{"compound": "a free-standing (100) film of 8 cation layers cut from anatase (I41/amd) TiO2", "system": "2×1 cell, with 4 × (O replaced by NH) on each face per 72 Å² cell", "method": "r2SCAN+rVV10", "remark": "the same calculation in HSE06 missed its lab check; sensitive to the arrangement of H; the k-mesh can miss a band edge", "ionization energy from the bulk VBM averaged over both surfaces [eV]": 6.65}
{"compound": "Si(001)-(2×1), otherwise clean, 1 subsurface P atom under the site", "system": "reaction BH2* → BH* + H* (decomposition of an adsorbed fragment; the group's H moves to a surface Si atom that is three or more bonds from its site, and its B atom bonds to a surface Si atom that is two bonds from its site) at the two atoms of one dimer (Si-BH2 and Si-H), A = 2.36 nm² per surface cell", "method": "HSE06-D3(BJ)//r2SCAN+rVV10", "remark": "not checked against measurements; its electronic state is in doubt; the surface rearranged as it relaxed", "energy change of the reaction [eV]": 0.30, "reaction energy to the product, at the best site found [eV]": -0.39}
{"compound": "solution-phase equilibrium [In(SO4)(H2O)5]⁺ ⇄ [In(SO4)(OH)(H2O)4] + H⁺ (solvent: water)", "system": "ligand, in any protonation state: sulfate", "method": "ωB97M-V/SMD//B3LYP-D4 with 12 explicit outer waters plus a DLPNO-CCSD(T) correction found without them", "remark": "the same calculation in ωB97M-V/SMD missed its lab check; the method's mean absolute error on like measurements is 1.9 log units", "acid dissociation constant (pKa) at 25 °C": 5.5}
{"compound": "AlMe adsorbed on hydroxylated α-Al2O3(0001), with 15.3 bridging OH per nm²", "system": "coverage 0.73 per nm², reacted: AlCH4 (with H from the surface, on O)", "method": "r2SCAN+rVV10", "remark": "not checked against measurements; other products may be lower", "reactive adsorption energy from the gas (negative if exothermic) [eV]": -4.06}
{"compound": "a-In–Ga–Zn–O with cation ratio In:Ga:Zn = 2:1:1", "system": "Zn atom (bonded to 4 O; 3.52 Å from the defect) at an O vacancy holding two H (charge +2; as one H on metal and a hydroxyl; the missing O was bonded to 1 In, 1 Ga and 2 Zn; nearest metals In at 1.8 Å, Zn at 2.0 Å, Zn at 2.2 Å, Ga at 2.4 Å and Zn at 3.6 Å)", "method": "HSE06 on r2SCAN geometries", "remark": "such values missed their lab check; a learned potential made the glass", "C_Q(⁶⁷Zn) [MHz]": 24.6}
{"compound": "an isolated pair of neutral In and Sn atoms", "system": "lowest electronic state found, head-on collision, by centre-of-mass energy", "method": "scalar-relativistic ωB97M-V", "remark": "not checked against measurements", "r_min at 1 eV [Å]": 2.141, "r_min at 3 eV [Å]": 2.004, "r_min at 10 eV [Å]": 1.768, "r_min at 30 eV [Å]": 1.515, "r_min at 100 eV [Å]": 1.237, "r_min at 300 eV [Å]": 0.988}
{"compound": "amorphous Ga-Zn oxide (Ga:Zn = 5:1)", "system": "H atom (no metal; nearest O at 2.31 and 2.46 Å) with the most spin in its sphere at an O vacancy holding two H (charge +1; as unbonded H and H on metal; the missing O was bonded to 3 Ga; nearest metals Ga at 1.7 Å, Ga at 2.1 Å, Ga at 2.5 Å, Ga at 3.0 Å and Ga at 3.4 Å)", "method": "HSE06 on r2SCAN geometries", "remark": "a learned potential made the glass; this form is never the stable one in HSE06", "s-orbital spin population in the atom's PAW sphere [electrons]": 0.342}
{"compound": "amorphous silicon oxyfluoride (SiOF) whose F atomic fraction is 7% (represented by Si36F8O68)", "system": "one Kr atom, static geometry at the minimum-energy site of one simulation cell, centre 3.19 Å from the closest atom of the guest-free glass, closest contact Kr···O = 3.27 Å", "method": "r2SCAN+rVV10", "remark": "the glass is a bond-switching model", "highest harmonic normal-mode frequency of the gas species with the glass network fixed [cm-1]": 60, "2nd highest harmonic frequency from the guest-only partial Hessian [cm-1]": 50, "guest harm. vib. freq. (3rd highest, glass fixed) [cm-1]": 40}
{"compound": "the product complex of the gas-phase protolysis Ir(acac)(CO)2 + N2H4 → Ir(NH2NH)(CO)2 + Hacac", "system": "singlet; Hacac: acetylacetone (enol), acac: acetylacetonate", "method": "r2SCAN-D4//ωB97X-D3(BJ)", "remark": "not checked against measurements", "H − H(separated reactants) at 298 K [kJ mol⁻¹]": 29.2}
{"compound": "one Al atom on free-standing monolayer 1H-MoS2 with two S vacancies, one in each face and as close as they can be, at 2% biaxial tension", "method": "HSE06+rVV10 on r2SCAN+rVV10 geometries", "remark": "not checked against measurements; a trap on the path costs more to leave", "cross-layer diffusion barrier starting at the landing site [eV]": 1.17}
{"compound": "gas-phase ion-pair formation e⁻ + TiMeCl → TiMe⁺ + Cl⁻ + e⁻", "method": "CCSD(T)//ωB97X-D3(BJ)", "remark": "not checked against measurements", "reaction threshold energy from thermochemistry at 0 K [eV]": 7.93}
{"compound": "a-In–Ga–Zn–O with cation ratio In:Ga:Zn = 5:1:3", "system": "O atom (bonded to 2 In and 2 Zn at 1.97 to 2.22 Å), sample 1, generated by quenching, no defect introduced", "method": "r2SCAN meta-GGA", "remark": "such values missed their lab check; a learned potential made the glass", "electric quadrupole coupling constant C_Q of the O-17 nucleus [MHz]": -2.34, "asymmetry parameter η of the electric field gradient tensor": 0.74}
{"compound": "bixbyite In2O3", "space_group": "Ia-3", "system": "vanadium replacing In, 6-fold O-coordinated In site, mean distance 2.19 Å, total magnetic moment 1 μB for q = +1 and 2 μB for q = 0", "method": "r2SCAN meta-GGA", "remark": "one charge would lose its carrier to a band; from an extrapolated curve; such barriers missed their lab check, and real ones can be far lower", "Marcus activation energy for electron capture by the defect in charge state +1 [eV]": 0.37}
{"compound": "hydroxylated wurtzite ZnO(0001) (5.6 bridging OH/nm²)", "system": "surface Zn atom (bonded to 4 O; 1.3 Å below the adsorbate-free surface's top heavy atom; one of 2 alike) beside intact adsorbed EtOH, surface concentration Γ = 0.92 nm⁻²", "method": "r2SCAN ΔSCF on r2SCAN+rVV10 geometries", "remark": "the slab has an unscreened polarization field; at best metastable, as a reacted form is lower; a bond of the surface opens", "final-state relaxation term in BE(Zn 2p3/2) − BE(substrate Zn 2p3/2) [eV]": 0.18}
{"compound": "a single Ru adatom on Ir(111) under 3% of biaxial tension", "method": "DFT (PBEsol)", "remark": "not checked against measurements; functionals disagree on its spin", "surface migration energy by the hopping mechanism, easiest direction [eV]": 0.661}
{"compound": "wurtzite AlN", "space_group": "P63mc", "system": "Ge on N's site, net spin 2 μB at charge +3 and 3 μB at charge +2", "method": "r2SCAN meta-GGA", "remark": "one charge is never the lowest (negative U)", "configuration-coordinate difference ΔQ between the q = +3 and q = +2 equilibrium geometries [amu^½ Å]": 5.58, "ΔR_max between charge states +3 and +2 [Å]": 0.59}
{"compound": "W(110) (clean surface)", "system": "Cl atom (bonded to Si, and to W of the surface; one of 3 alike) of intact adsorbed SiHCl3, surface concentration Γ = 0.88 nm⁻²", "method": "PBEsol ΔSCF on r2SCAN+rVV10 geometries", "remark": "not checked against measurements; at best metastable, as a reacted form is lower", "BE(Cl 2p3/2) + Φ(adsorbate-free surface) − BE(Cl 2p3/2, Cl bonded to Si in SiHCl3 gas) [eV]": -0.98}
{"compound": "gas-phase reaction SiH3(NC4H8) → SiH3 + NC4H8", "system": "NC4H8: pyrrolidino", "method": "a collision-limit estimate on ωB97M-V//PBE0-D3(BJ)", "remark": "not checked against measurements", "log10(k∞,max/s⁻¹) at 200 °C": -22.4, "log10(k∞,max/s⁻¹) at 300 °C": -15.2, "log10(k∞,max/s⁻¹) at 400 °C": -10.1}
{"compound": "freestanding (110)-oriented tetragonal HfO2 (P42/nmc) thin film with a thickness of 8 cation layers", "system": "indices based on a 3.6 × 3.6 × 5.2 Å unit cell, F substituted for 2 O per 26 Å² on each face, 2 F per O removed", "method": "r2SCAN+rVV10", "remark": "not checked against measurements; it may have no barrier to the lower form; only metastable", "specific surface energy (mean of both faces, relative to the crystal and free HF and H2O at 0 K) [J m⁻²]": -1.49, "energy with respect to the bulk monoclinic (P21/c) phase and isolated HF and H2O molecules at 0 K [meV per cation]": -175.4, "reaction energy ΔEr of the pristine film with HF, releasing H2O, per O replaced by 2 F (negative if favourable) [eV]": -2.962, "ΔE above the lowest-energy configuration found for the same film [meV per cation]": 62, "magnitude of the vacuum-level offset between the two faces [eV]": 0.03, "ionisation potential shift relative to the clean slab (measured from the bulk valence band maximum, averaged over the two faces) [eV]": -0.04}
{"compound": "Si monovacancy in the vicinity of the Si0.75Ge0.25(001)/SiO2 interface with Si0.75Ge0.25 biaxially strained to the Si lattice parameter", "system": "z = 3.3 Å into Si0.75Ge0.25, with z = 0 at interface 2, site surrounded by 1 Ge and 3 Si nearest neighbours", "method": "TASK", "remark": "one site in one model; one charge is only metastable; a nearby site is lower; a lower state of another sort isn't counted; not converged with the cell's size; the same calculation in HSE06 missed its lab check", "ε(+1/0) − E_VBM, Si0.75Ge0.25 [eV]": -0.39}
{"compound": "a-In–Ga–Zn–O with cation ratio In:Ga:Zn = 1:1:4", "system": "O atom (bonded to 1 In and 2 Ga at 1.83 to 2.18 Å), sample 4, generated by quenching, no defect introduced", "method": "LAK on r2SCAN geometries", "remark": "such values missed their lab check; a learned potential made the glass", "electric quadrupole coupling constant C_Q of the O-17 nucleus [MHz]": 4.54}
{"compound": "amorphous SiO2 terminated with free OH groups at 1.4 per nm²", "system": "etch step (*O)3Si(OH) + HF(g) → (*O)2SiF(OH) + *OH (HF breaking the Si-O back bond, with a neighbouring group of the surface as the proton's relay), initial coordination shell of the reacting Si: 4 O at 1.62, 1.63, 1.65 and 1.66 Å, scissile bond 1.63 Å, supercell area 1.45 nm²", "method": "HSE06-D3(BJ)//r2SCAN+rVV10", "remark": "one patch of a glass that a learned potential made; one site of one small amorphous model; other bonds change too; the surface is metastable, as it has a lower form", "theoretical band gap of the thin slab with adsorbed products, including surface states [eV]": 6.76}
{"compound": "polar orthorhombic (Pca21) ZrO2 with Ge on 6.25% of the cation sites", "system": "zero stress, single Zr30Ge2O64 SQS cell, homogeneous polarization switching with polar and spacer layers interchanged", "method": "r2SCAN+rVV10", "remark": "not checked against measurements", "switching barrier Eb [meV per formula unit]": 14.4, "energy difference between the reversed and initial states at fixed dopant positions [meV per formula unit]": 0.0, "spontaneous polarization Ps (half the switched charge along c) [μC/cm2]": 43.1}
{"compound": "bromellite (BeO)", "system": "point defect B_{Be}, most stable configuration of each charge state", "method": "HSE06 hybrid DFT", "remark": "not checked against measurements", "hydrostatic strain-induced shift in formation energy for charge state q = -1 at ΔV/V = -1.5%, with EF at the valence band maximum [meV]": 116, "hydrostatic strain-induced shift in formation energy for charge state q = -1 at ΔV/V = +1.5%, with EF at the valence band maximum [meV]": -117, "formation energy at -2% (001) biaxial strain relative to the unstrained crystal, charge state -1, Fermi level at the valence band maximum [meV]": 240, "formation energy at +2% (001) biaxial strain relative to the unstrained crystal, charge state -1, Fermi level at the valence band maximum [meV]": -405, "formation enthalpy change of the defect in charge state -1 with uniaxial loading along [100] to -1% strain, preferred orientation, Fermi energy at the valence-band edge [meV]": -14, "formation enthalpy change of the defect in charge state -1 with uniaxial loading along [100] to +1% strain, preferred orientation, Fermi energy at the valence-band edge [meV]": -110}
{"compound": "bare (001) surface of C54-TiSi2", "system": "C atom (in C8H21N2Si; bonded to N and 3 C; one of 2 alike) of reacted SiH2(NHtBu)2 (split into C8H21N2Si (on Si and Ti) and H (on Si)), surface concentration Γ = 0.64 nm⁻²", "method": "r2SCAN ΔSCF on r2SCAN+rVV10 geometries", "remark": "its lab check passed, but had no case like this; the thin slab distorts; the surface is metastable, as it has a lower form; other products may be lower; the hole is probably overscreened in this small cell", "binding energy Eb of the carbon 1s level with respect to the Fermi energy after calibration to one experimental line [eV]": 286.84}
{"compound": "GaN", "system": "point defect W_{i}, charge +3, spin 1/2, about Cs symmetry, nucleus: N with 4 Ga at 1.94 to 2.08 Å and 1 W at 2.48 Å, 2.48 Å from the atom with the most spin", "method": "HSE06 hybrid DFT", "¹⁴N principal hyperfine coupling constant (smallest in magnitude) [MHz]": -4.58, "intermediate-magnitude principal value of the ¹⁴N hyperfine tensor [MHz]": -6.74, "¹⁴N HFC tensor principal value of greatest magnitude [MHz]": -10.1, "core-polarization correction to the ¹⁴N Fermi-contact hyperfine coupling [MHz]": 0.94}
{"compound": "amorphous InGaZnO4", "system": "Zn atom (bonded to 3 O; to 4 O without the defect; 2.32 Å from the defect) at an O vacancy (charge 0; the missing O was bonded to 1 In, 1 Ga and 2 Zn; nearest metals Zn at 1.5 Å, Ga at 2.0 Å, Zn at 2.3 Å, In at 2.9 Å and Ga at 3.3 Å)", "method": "r2SCAN meta-GGA", "remark": "not checked against measurements; a learned potential made the glass; with the core hole its sign may differ", "Zn 1s binding energy shift without final-state effects, relative to the Zn average in the defect-free film [eV]": 1.21, "initial-state zinc 1s core-electron binding energy minus that of the same atom without the defect [eV]": 0.75}
{"compound": "bond scission NH3(a) → NH2(a) + H(a) on Ru(0001) with an ethylbenzene adlayer of 1.3 molecules/nm²", "system": "1.59 nm² cell, PhEt: ethylbenzene", "method": "optB88-vdW//rev-vdW-DF2", "remark": "not checked against measurements", "reaction energy for separately adsorbed reactants and products [eV]": -0.13}
{"compound": "reaction Ti(NCO)4(g) + e⁻ → Ti(NCO)3⁻(g) + NCO(g)", "method": "B2GP-PLYP-D3(BJ)//ωB97X-D3(BJ)", "remark": "not checked against measurements", "reaction threshold energy from thermochemistry at 0 K [eV]": 2.29}
{"compound": "beta-Si3N4", "space_group": "P63/m", "system": "point defect C_{i}, charge +1, spin 1/2, about C1 symmetry, nucleus: Si with 4 N at 1.70 to 1.73 Å, 2.54 Å from the atom with the most spin", "method": "HSE06 hybrid DFT", "remark": "the isotropic part lacks core polarization", "A_iso(²⁹Si) [MHz]": -81.4, "anisotropic part b of the silicon-29 hyperfine interaction (where A∥ = a + 2b) [MHz]": -5.47}
{"compound": "the gas-phase reaction WF5(NHMe) → WF5 + NHMe", "method": "ωB97M-V//PBE0-D3(BJ)", "remark": "not checked against measurements", "BDE at 298 K [kJ mol⁻¹]": 303.5, "reaction Gibbs energy, ΔrG, at T = 298 K and p = 1 bar [kJ mol⁻¹]": 244, "reaction Gibbs energy, ΔrG, at T = 500 K and p = 1 bar [kJ mol⁻¹]": 204, "reaction Gibbs energy, ΔrG, at T = 700 K and p = 1 bar [kJ mol⁻¹]": 164}
{"compound": "bare Pt(111)", "system": "butanal adsorbed, 1.07 nm² cell", "method": "optB88-vdW//r2SCAN+rVV10", "remark": "not checked against measurements; its electronic state is in doubt", "adsorption energy for molecular (undissociated) adsorption, negative if favourable [eV]": -0.68}